Within RPBE//rev-vdW-DF2, Al(N(CH3)2)3Cl adsorbed on Al-terminated Al3Ta(110) (remark: the same calculation in rev-vdW-DF2 missed its lab check) is found to have an E_form (ref. Al(s), CH4(g), NH3(g), HCl(g), H2(g)) of 4.48 eV.
A neutral vacancy on the Mo sublattice (V_Mo) in Mo2N (I4_1/amd, no. 141) (element-rich limits at μ_i = μ_i(pure element) or where a vacancy formation energy reaches zero, other compounds neglected) was studied in PBEsol on r²SCAN geometries (remark: not checked against measurements; the host's order may not be its lowest; the perfect host can distort, which makes this less sure), where its E_f (Mo-rich) equals 0.43 eV and its E_f (N-rich) equals 0.13 eV.
N_O in a-In2O3 (replacing O that was bonded to In at 2.12, 2.13, 2.26 and 2.36 Å, Fermi energy at the conduction band edge, with respect to ½N2 and ½O2) was studied in DD-PBE0 (remark: a learned potential made the glass; not checked against measurements, and a related check on crystals missed; one site in one model), where its charged-state formation energy (q = +1) equals 5.48 eV and its charged-state formation energy (q = -1) equals 3.97 eV.
Mo(cyclo[C(CHCH3)CHCHCHCHCH])(PhEt) adsorbed on Mo(110) precovered with 4.6 CN per nm² (1.75 nm² cell, PhEt: ethylbenzene) was studied in RPBE//rev-vdW-DF2 (remark: the same calculation in rev-vdW-DF2 missed its lab check on clean surfaces), where its formation energy relative to Mo(s), CH4(g) and H2(g) equals 20.79 eV.
Within DD-PBE0, an O vacancy holding two H in amorphous InGaZnO4 (cooled at 270 K/ps) (mean over sites, Fermi level at the conduction band minimum, against ½O2 and ½H2) (remark: a learned potential made the glass; not checked against measurements) is found to have a charged-state formation energy (q = +2) of 3.44 eV and a charged-state formation energy (q = 0) of 3.64 eV.
adsorbed NH on Ru(0001) was studied in rev-vdW-DF2 (remark: this method missed its lab check), where its reaction energy of formation from gaseous NH3 and gaseous H2 equals -0.81 eV.
Within HISS, interstitial H near the interface of Al2O3 on As-terminated In0.5Ga0.5As(001) (9.2 Å into the In0.5Ga0.5As from interface 1, the upper As-terminated (001) face of In0.5Ga0.5As against Al2O3, bonded to 1 As + 1 In at charge +1, bonded to 1 Ga at charge -1, Fermi level at the VBM of In0.5Ga0.5As, against H2 molecules) (remark: one site in one model; its depth differs with its charge; not checked against measurements) is found to have a ΔH_f (q = -1) of 2.43 eV.
Ni(CH2CHCH2)Cp adsorbed on Al/Ni-terminated NiAl(110) precovered with 12.8 Al per nm² (0.94 nm² cell) was studied in r²SCAN+rVV10//rev-vdW-DF2 (remark: the same calculation in rev-vdW-DF2 missed its lab check on clean surfaces), where its formation energy (against Ni(CH2CHCH2)Cp(g)) equals -0.78 eV.
Within DD-PBE0, one added water molecule (whole or as two hydroxyls) in amorphous In-Ga oxide (In:Ga = 3:1) (at a site beside a void where it rests at charge 0 as two hydroxyls, with O bonded to In at 2.15 Å, In at 2.24 Å, In at 2.39 Å, and O bonded to In at 2.24 Å, In at 2.27 Å, Fermi level at the conduction band minimum, against water vapour) (remark: a learned potential made the glass; not checked against measurements, and a related check on crystals missed; without dispersion; one site in one model) is found to have a charged-state formation energy (q = 0) of -0.61 eV.
Within RPBE//rev-vdW-DF2, adsorbed TiF on Si-terminated C54-TiSi2(111) (remark: the same calculation in rev-vdW-DF2 missed its lab check) is found to have a formation energy relative to Ti(s), HF(g) and H2(g) of -2.27 eV.
nitrogen substituting for oxygen in amorphous indium gallium zinc oxide (In:Ga:Zn = 3:2:1) (O position, pre-defect bond distances (Å): 1.91 (Ga), 2.17 (In), 2.21 (In), 2.24 (Zn), E_C − E_F = 0, ref. ½N2 and ½O2) was studied in HISS (remark: a learned potential made the glass; not checked against measurements, and a related check on crystals missed; one site in one model), where its charged-state formation energy (q = +1) equals 6.41 eV and its charged-state formation energy (q = -1) equals 3.42 eV.
Within rev-vdW-DF2, adsorbed SiCH2CHCH2 on the Si-terminated (011) facet of PtSi (axes chosen so that b < a < c) (remark: this method missed its lab check) is found to have a formation energy referenced to gas-phase CH4, SiH4 and H2 of 1.54 eV.
Within r²SCAN+rVV10//rev-vdW-DF2, adsorbed CH2C on Co(0001) (remark: the same calculation in rev-vdW-DF2 missed its lab check) is found to have a reaction energy of formation from gaseous CH4 and gaseous H2 of 2.52 eV.
CH2CHCHC adsorbate on NbSi2(10-12), Si-terminated was studied in rev-vdW-DF2 (remark: this method missed its lab check), where its reaction energy of formation from gaseous CH4 and gaseous H2 equals 3.68 eV.
interstitial Cl in amorphous Ga-Zn oxide (Ga:Zn = 2:1) (at a site where it rests at charge -1 as a chloride ion, with Cl bonded to Zn at 2.29 Å, Ga at 2.42 Å, Fermi level at the conduction band minimum, against ½Cl2) was studied in DFT-r2SCAN (remark: a learned potential made the glass; not checked against measurements; one site in one model), where its charged-state formation energy (q = -1) equals -1.16 eV.
Within rev-vdW-DF2, adsorbed WO(OH) on W(110) (remark: this method missed its lab check) is found to have a formation energy relative to W(s), H2O(g) and H2(g) of -2.11 eV.